| Crystal | Space group | Case | Functional | Computed lowest direct bandgap [eV] |
|---|---|---|---|---|
| ScPbPBr2 | #187 | - | GW (G0W0 from PBE) | 1.607 |
| Ba2TiSnO6 | #123 | +2% equibiaxial strain in (001) | r²SCANh | 3.200 |